compound; space group; case; theory; remark; result
alpha-calcium fluoride; -; Pd interstitial, best-case growth conditions for incorporation, μ_Pd = 0 eV with the elemental standard state as zero; r2SCAN with HSE06 band edges; "a lower state may be missing; an unsure finite-size correction; not checked against measurements"; "formation energy E_f of the defect with charge +4 for a Fermi level at the top of the valence band -4.24 eV; formation energy E_f of the defect with charge +3 for a Fermi level at the top of the valence band -4.58 eV; formation energy E_f of the defect with charge +2 for a Fermi level at the top of the valence band -3.51 eV"
CdI2-type hafnium disulfide; -; N interstitial, best-case growth conditions for incorporation, μ_N = -1.03 eV with the elemental standard state as zero; r2SCAN+rVV10 with HSE06 band edges; "a lower state may be missing; not checked against measurements"; "formation energy E_f of the defect with charge +1 for a Fermi level at the top of the valence band 2.58 eV; formation energy E_f of the defect with charge 0 for a Fermi level at the top of the valence band 2.79 eV; formation energy E_f of the defect with charge -1 for a Fermi level at the top of the valence band 3.17 eV; defect formation energy E^f for a mid-gap Fermi level 2.25 eV"
luzonite Ga0.75Al0.25As; No. 215; Gd substituting for Ga, ordered alloy, under the most favorable growth conditions for the defect, Δμ_Gd = -3.61 eV and Δμ_Ga = -0.9 eV relative to the elemental phases; r2SCAN with HSE06 band edges; "the defect may not keep this charge in a larger cell; the guest's 4f shell is frozen; not checked against measurements"; "formation energy E_f of the defect with charge +1 for a Fermi level at the top of the valence band 2.85 eV; formation energy E_f of the defect with charge -1 for a Fermi level at the top of the valence band 4.67 eV"
sphalerite (zinc sulfide); -; Cr interstitial, best-case growth conditions for incorporation, μ_Cr = -0.06 eV with the elemental standard state as zero; r2SCAN with HSE06 band edges; "a lower state may be missing; not checked against measurements"; "formation energy E_f of the defect with charge +2 for a Fermi level at the top of the valence band -0.58 eV; formation energy E_f of the defect with charge +1 for a Fermi level at the top of the valence band 0.34 eV; formation energy E_f of the defect with charge 0 for a Fermi level at the top of the valence band 3.57 eV; defect formation energy E^f for a mid-gap Fermi level 2.03 eV"
hafnium silicate; No. 141; Au substituting for Hf, chemical potentials referenced to the elemental phases; HSE06; "a hybrid suits this metal reservoir poorly; not checked against measurements"; "formation energy E_f of the defect with charge -1 for a Fermi level at the top of the valence band 17.21 eV; formation energy E_f of the defect with charge -2 for a Fermi level at the top of the valence band 20.01 eV; formation energy E_f of the defect with charge -3 for a Fermi level at the top of the valence band 24.90 eV"
rhombohedral yttrium oxyfluoride; -; Cr substituting for Y, chemical potentials referenced to the elemental phases; HSE06; "a hybrid suits this metal reservoir poorly; not checked against measurements"; "formation energy E_f of the defect with charge -1 for a Fermi level at the top of the valence band 9.27 eV; formation energy E_f of the defect with charge -2 for a Fermi level at the top of the valence band 15.27 eV; formation energy E_f of the defect with charge -3 for a Fermi level at the top of the valence band 21.85 eV"
BN; F-43m; interstitial Ar, in the growth that favours it most, with chemical potentials relative to the elements of 0 eV for Ar; r2SCAN with HSE06 band edges; "a lower state may be missing; not converged with the cell's size; not checked against measurements"; "formation energy E_f of the defect with charge 0 for a Fermi level at the top of the valence band 25.20 eV; formation energy E_f of the defect with charge -1 for a Fermi level at the top of the valence band 30.25 eV; formation energy E_f of the defect with charge -2 for a Fermi level at the top of the valence band 35.24 eV"
ordered AlSb0.125As0.875; No. 216; P substituting for Al, ordered-alloy host, Wyckoff position 16e, coordinated by 3 As and 1 Sb (mean bond length 2.49 Å), growth limit most favourable to the defect, Δμ(P) = -0.95 eV, Δμ(Al) = -0.54 eV vs. the elemental phases; r2SCAN with HSE06 band edges; not checked against measurements; "formation energy E_f of the defect with charge +2 for a Fermi level at the top of the valence band 1.45 eV; formation energy E_f of the defect with charge +1 for a Fermi level at the top of the valence band 2.10 eV; formation energy E_f of the defect with charge 0 for a Fermi level at the top of the valence band 3.16 eV; formation energy E_f of the defect with charge -1 for a Fermi level at the top of the valence band 5.11 eV; formation energy E_f of the defect with charge -2 for a Fermi level at the top of the valence band 7.10 eV; defect formation energy E^f for a mid-gap Fermi level 2.92 eV"
Pb2ZrTiO6; R3m; Ni on Ti's site, in the growth that favours it most, with chemical potentials relative to the elements of -1.31 eV for Ni and -8.05 eV for Ti; r2SCAN with HSE06 band edges; not checked against measurements; "formation energy E_f of the defect with charge -4 for a Fermi level at the top of the valence band 11.01 eV; defect formation energy E^f for a mid-gap Fermi level -0.10 eV"
tetragonal PbTiO3; P4mm; C on O's site, on the 2c site with 2 Ti neighbours at a mean 1.97 Å, in the growth that favours it most, with chemical potentials relative to the elements of 0 eV for C and -2.69 eV for O; r2SCAN with HSE06 band edges; "an unsure finite-size correction; not checked against measurements"; formation energy E_f of the defect with charge +6 for a Fermi level at the top of the valence band -4.46 eV
ferroelectric strontium bismuth tantalate; -; B substituting for Sr, best-case growth conditions for incorporation, μ_B = -3.26 eV and μ_Sr = -5.01 eV with the elemental standard states as zero; r2SCAN with HSE06 band edges + a hydrogenic model with r2SCAN's band mass; not checked against measurements; formation energy E_f of the defect with charge 0 for a Fermi level at the top of the valence band 2.93 eV
rhombohedral bismuth telluride; -; Sn substituting for Bi, best-case growth conditions for incorporation, μ_Sn = -0.58 eV and μ_Bi = -0.67 eV with the elemental standard states as zero; r2SCAN+rVV10 with HSE06 band edges; not checked against measurements; "formation energy E_f of the defect with charge 0 for a Fermi level at the top of the valence band 0.41 eV; formation energy E_f of the defect with charge -1 for a Fermi level at the top of the valence band 0.49 eV; defect formation energy E^f for a mid-gap Fermi level 0.07 eV"
ordered Ga0.125Al0.875N; No. 8; C substituting for Al, ordered alloy, Wyckoff position 4b coordinated by 4 N atoms at 1.89 Å on average, using elemental reservoirs; HSE06; not checked against measurements; formation energy E_f of the defect with charge -3 for a Fermi level at the top of the valence band 22.05 eV
ordered Mg0.25Zn0.75Se; No. 215; Y substituting for Mg, ordered alloy, under the most favorable growth conditions for the defect, Δμ_Y = -2.95 eV and Δμ_Mg = -1.24 eV relative to the elemental phases; r2SCAN with HSE06 band edges + a hydrogenic model with r2SCAN's band mass; not checked against measurements; formation energy E_f of the defect with charge 0 for a Fermi level at the top of the valence band 2.12 eV
ordered In0.5Al0.5P; No. 115; Pt substituting for Al, best-case growth conditions for incorporation, μ_Pt = -1.34 eV and μ_Al = -0.98 eV with the elemental standard states as zero; r2SCAN with HSE06 band edges; not checked against measurements; "formation energy E_f of the defect with charge +2 for a Fermi level at the top of the valence band 1.99 eV; formation energy E_f of the defect with charge +1 for a Fermi level at the top of the valence band 2.00 eV; formation energy E_f of the defect with charge 0 for a Fermi level at the top of the valence band 2.52 eV; formation energy E_f of the defect with charge -1 for a Fermi level at the top of the valence band 3.53 eV; formation energy E_f of the defect with charge -2 for a Fermi level at the top of the valence band 5.35 eV; formation energy E_f of the defect with charge -3 for a Fermi level at the top of the valence band 7.73 eV"
ordered In0.25Al0.75P; No. 215; La substituting for In, ordered alloy, under the most favorable growth conditions for the defect, Δμ_La = -2.87 eV and Δμ_In = 0 eV relative to the elemental phases; r2SCAN with HSE06 band edges; "the defect may not keep this charge in a larger cell; not checked against measurements"; formation energy E_f of the defect with charge -1 for a Fermi level at the top of the valence band 5.44 eV